DFT results

| Formula | Case | Method | Remark | Result |
|---|---|---|---|---|
| diffusion of manganese in bulk copper | - | RPBE | the same calculation in r2SCAN missed its lab check | energy barrier for migration of the pair formed by Mn on a Cu site and a Cu vacancy 0.65 eV |
| migration of manganese in the plane of the coincidence interface between Cu(111) and the Ti-terminated (111) face of TiN | near-coincidence 4:3 cell, rotated through 30°, TiN layer under -2.4% and -2.4% in-plane strain | RPBE | the same calculation in r2SCAN missed its lab check; an idealized interface | energy barrier for migration along [-101] of the pair formed by Mn on a Cu site and a Cu vacancy 0.45 eV; energy barrier for migration along [1-21] of the pair formed by Mn on a Cu site and a Cu vacancy 0.45 eV |